formula; space group; system; functional; remark; result
4H-silicon carbide; -; silicon vacancy adjacent to substitutional fluorine on the carbon site (V_Si–F_C), 4H polytype, charge +2, spin 3/2, on the hexagonal site of Si and the quasi-cubic site of C, about Cs symmetry, nucleus: C with 4 Si at 1.87 to 1.90 Å, 2.91 Å from the atom with the most spin, mean of 2 alike; r2SCAN on HSE06 geometries; "a state with opposed spins is lower; not HSE06's ground state; in a test radical the isotropic part was over 25% off the all-electron value"; "¹³C Fermi contact term a 7.39 MHz; anisotropic ¹³C HFC A_aniso (A∥ = A_iso + 2A_aniso) 1.75 MHz"
Si2N2O; Cmc21; vacancy of Si, net spin 0 μB at charge 0 and 1 μB at charge -1, in a metastable form at charge 0; HSE06; "a lower electronic state was found; one charge is never the lowest (negative U); such energies were too low in their lab check"; "Eem^vert (e⁻ capture, initial q = 0) 3.95 eV; vertical optical ionization energy, hole to the valence band, initial charge state 0 2.65 eV"
Rh1 Sn1 Zr1; P-62m, No. 189; r2SCAN structure; r2SCAN + SOC + Boltzmann transport with a constant mean free path; not checked against measurements; "[ρ(B) − ρ(0)]/ρ(0) (orbital, B ⊥ J, mean of three axes, Bλ = 100 T nm) 0.68 %; [ρ(B) − ρ(0)]/ρ(0) (orbital, B ⊥ J, mean of three axes, Bλ = 1000 T nm) 30 %; orbital contribution to the longitudinal magnetoresistance at Bλ = 100 T nm, averaged over x, y and z 0.37 %; orbital contribution to the longitudinal magnetoresistance at Bλ = 1000 T nm, averaged over x, y and z 11 %"
Si-N bond breaking by H3PO4(aq) in a cluster model of polysilazane or H-rich silicon nitride (SiH(NH2)2-NHSiH3); -; 3 further explicit waters, etchant at 1 mol/L, associative path; PBE0-D3(BJ)/SMD//B3LYP-D4; this method missed its lab check; "G(INT3, adduct) − G(separated reactants) at 25 °C -48.9 kJ mol⁻¹; G(INT4, adduct) − G(separated reactants) at 25 °C -81.8 kJ mol⁻¹; Gibbs energy at 25 °C of the fifth transition state, in which the silicon–nitrogen bond breaks, measured from the separate reactants -60.7 kJ mol⁻¹; G(product complex) − G(separated reactants) at 25 °C -98.4 kJ mol⁻¹"
Ruddlesden-Popper-type Ba3Hf2O7; -; (001) film at 0% biaxial strain, space group I4/mmm; r2SCAN+rVV10; not checked against measurements; "CN_eff(Hf) 6; greatest distance of any Hf atom from its ideal site 0.03 angstrom; greatest distance of any O atom from its ideal site 0.03 angstrom"
gaseous Ti(NMe2)2(OH); -; name: bis(dimethylamido)(hydroxo)titanium; PBE0-D3(BJ)//ωB97X-D3(BJ); "not checked against measurements; a ground state's spin is unsure"; "electron affinity E(optimized neutral) − E(optimized anion) -0.09 eV; vertical detachment energy of the anion 0.18 eV"
single Co adatom on the Ta(110) surface whose outermost layer is one-quarter Sn; -; -; transition-state theory on r2SCAN+rVV10; "not checked against measurements; functionals disagree on its spin; the added element's arrangement is assumed"; "single-path hopping rate in the most favourable direction at 25 °C 0.00011 s⁻¹; single-path hopping rate in the most favourable direction at 100 °C 0.22 s⁻¹; single-path hopping rate in the most favourable direction at 250 °C 1300 s⁻¹; single-path hopping rate in the most favourable direction at 400 °C 160000 s⁻¹"
B6 Nb5; Cmmm, No. 65; r2SCAN structure, axes a < c < b; LAK; -; "resistivity–mean free path product for transport along a, constant-λ approximation 11.6 ×10⁻¹⁶ Ω m²; ρλ along the b axis at constant λ 12.6 ×10⁻¹⁶ Ω m²; resistivity–mean free path product for transport along c, constant-λ approximation 13.9 ×10⁻¹⁶ Ω m²; ρλ product (constant mean free path, from the direction-averaged conductivity) 12.6 ×10⁻¹⁶ Ω m²"